Computed values

high-temperature hexagonal barium aluminate, substitutional Pb impurity at the Al site, Pb doping level: 25% / LDA (remark: doubtful: the moment doesn't fit the electron count, so bands are partly filled on this k-mesh) / total spin moment per cell 0.599 Bohr magnetons / largest single-site spin moment (m_max) 0.124 Bohr magnetons
RaFeTeO6 in P312, neutral O monovacancy, 27-site supercell / SOGGA11 / total spin moment per cell 8 Bohr magnetons / largest single-site spin moment (m_max) 2.879 Bohr magnetons
orthorhombic ZnGeN2 in Pna21, Au substituting for Zn, 1 in 8 / r2SCAN / total spin moment per cell 1 Bohr magnetons / largest single-site spin moment (m_max) 0.321 Bohr magnetons
Mg3Pb5S7Se in Cm, substitutional Cl impurity at the S site (site 7 of 7), 1/21 substitution / r2SCAN+rVV10 (remark: doubtful) / total spin moment per cell 0.000 Bohr magnetons / largest single-site spin moment (m_max) 0.000 Bohr magnetons
Cd2STe in Cm, neutral Cd monovacancy (site 2 of 4), 32-site supercell / optPBE-vdW (remark: doubtful) / total spin moment per cell 0.179 Bohr magnetons / largest single-site spin moment (m_max) 0.026 Bohr magnetons
Ir7Co in Fm-3m, substitutional Rh impurity at the Co site, 1/4 substitution / r2SCAN (remark: doubtful) / total spin moment per cell 9.798 Bohr magnetons
bismuth oxyselenide (Bi2O2Se) in I4/mmm, substitutional Zn impurity at the Bi site, 1/10 substitution / PBEsol (remark: doubtful) / total spin moment per cell 0.988 Bohr magnetons
rhombohedral LAO in R-3c, substitutional Pb impurity at the Al site, Pb doping level: 12.5% / r2SCAN / total spin moment per cell 1 Bohr magnetons / largest single-site spin moment (m_max) 0.226 Bohr magnetons
Mo15Co in Pm-3m, neutral Mo vacancy (site 2 of 4), 32-atom cell / PBEsol (remark: doubtful) / total spin moment per cell 3.004 Bohr magnetons
RbCrSe2 in R-3m, neutral native Rb interstitial, 28-site supercell / MS0 / total spin moment per cell 22 Bohr magnetons / largest single-site spin moment (m_max) 3.230 Bohr magnetons
MgO2 in Pa-3, Ir substituting for Mg, 1 in 8 / revTPSS / total spin moment per cell 1 Bohr magnetons / largest single-site spin moment (m_max) 0.077 Bohr magnetons
InAl6Sb7 in R3m, substitutional Hg impurity at the In site, 1/4 substitution / r2SCAN (remark: doubtful: the moment doesn't fit the electron count, so bands are partly filled on this k-mesh) / total spin moment per cell 0.556 Bohr magnetons / largest single-site spin moment (m_max) 0.076 Bohr magnetons
germanium (Ge) in P-3m1, substitutional Rh, 1/36 substitution / r2SCAN (remark: doubtful) / total spin moment per cell 0.250 Bohr magnetons / largest single-site spin moment (m_max) 0.064 Bohr magnetons
SrTiSi2O7 in Cmcm, Fe substituting for Ti, 1 in 4 / r2SCAN / total spin moment per cell 4 Bohr magnetons / largest single-site spin moment (m_max) 3.000 Bohr magnetons
KHClI in Pm, substitutional Ba impurity at the K site, 1/8 substitution / PBEsol (remark: doubtful: the moment doesn't fit the electron count, so bands are partly filled on this k-mesh) / total spin moment per cell 0.750 Bohr magnetons / largest single-site spin moment (m_max) 0.135 Bohr magnetons
BaCu3O4 in Cmmm, substitutional Co impurity at the Cu site (site 2 of 2), 1/12 substitution / r2SCAN+rVV10 / total spin moment per cell 6 Bohr magnetons / largest single-site spin moment (m_max) 2.330 Bohr magnetons
In5Ga2P7 in R3m, Sn substituting for Ga (site 1 of 2), 1 in 6 / r2SCAN+D3(BJ) (remark: doubtful) / total spin moment per cell 0.375 Bohr magnetons / largest single-site spin moment (m_max) 0.060 Bohr magnetons
CsRbMg2Sb2 in P4mm, neutral Mg monovacancy, 24-site supercell / r2SCAN (remark: doubtful: the moment doesn't fit the electron count, so bands are partly filled on this k-mesh) / total spin moment per cell 1.5 Bohr magnetons / largest single-site spin moment (m_max) 0.214 Bohr magnetons
KCeSiS4 in P2_1/m, substitutional N impurity at the S site (site 2 of 3), N doping level: 6.25% / r2SCAN / total spin moment per cell 3 Bohr magnetons / largest single-site spin moment (m_max) 0.949 Bohr magnetons
Heusler MnFe2Si, substitutional W impurity at the Fe site, 1/16 substitution / r2SCAN (remark: doubtful) / total spin moment per cell 22 Bohr magnetons / largest single-site spin moment (m_max) 2.916 Bohr magnetons
Mg2MoInO6 in R3, Ca substituting for Mg (site 1 of 2), 1 in 8 / LDA (remark: doubtful: the moment doesn't fit the electron count, so bands are partly filled on this k-mesh) / total spin moment per cell 3.785 Bohr magnetons / largest single-site spin moment (m_max) 0.692 Bohr magnetons
GaAl4P4As in Cm, neutral P monovacancy (site 1 of 4), 30-site supercell / LDA (remark: doubtful) / total spin moment per cell 0.001 Bohr magnetons / largest single-site spin moment (m_max) 0.000 Bohr magnetons
Ba2ZnNAs in P2_1/m, substitutional Al impurity at the Zn site, 1/8 substitution / PBEsol (remark: doubtful) / total spin moment per cell 0.162 Bohr magnetons / largest single-site spin moment (m_max) 0.003 Bohr magnetons
gamma-yttrium pyrosilicate in P2_1/c, substitutional In impurity at the Si site, 1/8 substitution / BEEF-vdW / total spin moment per cell 0.999 Bohr magnetons / largest single-site spin moment (m_max) 0.185 Bohr magnetons